crystal, system, method, remark, result
"InAlP₂:Be (P-4m2, 12.5% of In sites, [Be] = 1.4×10²¹ cm⁻³)", "chemically ordered alloy, periodic neutral impurities, r2SCAN lattice of the undoped host, spin-orbit coupling neglected", TASK on r²SCAN geometries, not checked against measurements, Fermi level position below the valence band maximum 0.285 eV; E_CBM − EF 2.877 eV
amorphous Al2O3, "one triplet O2 molecule, at one cell's lowest site, centred 2.31 Å from the nearest atom of the undisturbed glass, closest contact O to Al 2.39 Å", r²SCAN on r²SCAN+rVV10 geometries, not checked against measurements; a learned potential made the glass; the search can miss sites where the gas takes an electron or reacts, "dissolution energy (referenced to the free gas, negative if favorable) 0.75 eV"
otherwise clean Si(001)-2×1 under −1.5% in-plane strain, "reaction GeH3* → GeH2* + H* (decomposition of an adsorbed fragment; the group's H moves to a surface Si atom that is three or more bonds from its site, and its Ge atom bonds to a surface Si atom that is bonded to its site) at the two atoms of one dimer (Si-GeH3 and Si-H), 2.29 nm² surface cell", rev-vdW-DF2//r²SCAN+rVV10, not checked against measurements, reaction energy for forming the product at the most favorable site found -0.95 eV
vacant O site near the interface of orthorhombic-phase Hf₀.₅Zr₀.₅O₂(100) on amorphous Al₂O₃, "at a depth of 0.7 Å in amorphous Al₂O₃ from interface 1, with 2 Al and 1 Hf nearest neighbors", DFT-HSE06, one site in one model; this method missed its lab check, "isotropic HFCC (177Hf) of the atom with the largest spin population, charge state +1 152.9 MHz"
bare β-Si3N4(0001), "C atom (bonded to H and 2 C, and to Si of the surface; one of 2 alike) of intact adsorbed pyridine, coverage 0.67 per nm²", PBEsol ΔSCF on r²SCAN+rVV10 geometries, "not checked against measurements; the surface is metastable, as it has a lower form", "core-level C 1s binding-energy shift (relative to C bonded to H and 2 C in gaseous pyridine, the lower in binding energy of 2 such) -1.07 eV"
Fe(CO)₄(N₂) → Fe(CO)₃(N₂) + CO (gas phase), -, r²SCAN-D4//ωB97X-D3(BJ), not checked against measurements; the double hybrid and the other functionals disagree, bond dissociation energy D_0 1.52 eV
one F atom on free-standing pristine hexagonal bilayer SiO2, -, r²SCAN+rVV10, "not checked against measurements; roughly relaxed, and needn't be a minimum or a saddle", energy relative to the gas-phase atom at the neck of the widest pore -0.46 eV
InP (space group F-43m) doped with 6.1×10²⁰ cm⁻³ Sc occupying 3.12% of the In sublattice, "ordered neutral dopants, r2SCAN+rVV10 lattice parameters of the pristine host, spin-orbit coupling neglected", DFT-r2SCAN, not checked against measurements, calculated host Eg without dopants 1.076 eV; calculated E_LUMO − E_HOMO of the doped cell over the sampled k-points 1.209 eV